When C-for-N substitution at the (10-10) 180° domain wall of wurtzite-structure AlN (IDB*-type inversion domain wall (zigzag), defect in the -1 charge state, areal defect density 1/185 Å⁻²) is calculated with r2SCAN+rVV10, the min. C bond length (most stable DW site) is 1.87 Å, the C Bader charge at the energetically favoured wall site is -3.10 e, the distance from C to its nearest bonded neighbour in the preferred domain is 1.88 Å and the QB(C), lower-energy domain is -3.09 e.